Calculated properties

According to TASK, a thin (11-20)-oriented layer of ScKSe2 (film thickness ~14 Å, plane indexed on the ordered lattice, Cs replacing the outermost K atoms) has an electron affinity (EA) of 1.3 eV.
At the HSEsol level, Al2Mo3C (No. 213) shows a DOS within ~0.4 eV of EF of 0.478 states/eV per atom.
At the GGA-PBEsol level, a Na dopant on a Nb site in Au2Nb (No. 191) (site fraction 1/9) shows a DOS within ~0.4 eV of EF of 0.388 states/eV per atom.
According to SevenNet-l3i5 (machine-learned potential), Fe substituting for Ir in IrP2 (P21/c) (1 in 12) has a ΔE_sub of 0.5 eV.
At the LDA level, an Al dopant on a Hg site in HgSbTeI (No. 8) (site fraction 1/6) (remark: doubtful: it relaxed to a cell whose proportions differ from the given one's by over 8%) shows a calculated gap between the highest occupied and lowest unoccupied levels of 0.000 eV.
At the GGA-PBEsol level, a (1 1 0)-oriented ZnMg2S2Se surface (No. 36) (film 12.0 angstroms in thickness) shows a calculated band gap of 2.9 eV.
According to WC, Mn8In (I4/mmm) has a DOS within ~0.4 eV of EF of 1.242 states/eV per atom.
According to rVV10, Mn3PtS8 (R-3m) has a lattice constant a of 6.850 Å and a lattice parameter c of 17.05 Å.